{"compound": "CoIrNi2Si6V2", "space_group": "Pm", "system": "1/1 superlattice", "method": "HSE06 hybrid DFT", "mean separation ⟨d⟩ between cobalt and its 8 closest neighbors [angstrom]": 2.323, "mean separation ⟨d⟩ between iridium and its 8 closest neighbors [angstrom]": 2.424}